hBN with C on B(0,-1) B(1,1) N(-1,-2) N(0,0) and O on N(-1,0) and Be on B(-1,0) was studied in r²SCAN Berry phase and orbital centroids, where its Stark dipole moment equals 8.36 D.